When the fluorine–gallium complex (F$_\text{C}$–Ga$_\text{Si}$) in 4H-silicon carbide (4H polytype, Si(h) and C(k) sites, q = +1, S = 1/2, ~C1) is calculated with DD-PBE0 on HSE06 geometries (remark: this charge is never the stable one), the net spin on all the C atoms is 0.21 electrons, the net spin on all the F atoms is 0.12 electrons, the net spin on all the Ga atoms is 0.06 electrons and the net spin on all the Si atoms is 0.61 electrons.